DFT (r2SCAN) predicts that orthorhombic Ga6CoMn (space group #65) has a bulk modulus of 96 GPa.
DFT (r2SCAN) gives tetragonal IrCo2Mn (space group #129) a volume of 13 Å³ per atom.
AFQMC on cohesion (against r2SCAN+rVV10) predicts that tetragonal AuCsBr3 perovskite has a correction by AFQMC to the cohesive energy of -0.12 eV per atom.
r2SCAN+rVV10 gives Ga5BiP4 (space group P-3m1) a formation energy of -0.2 eV per atom.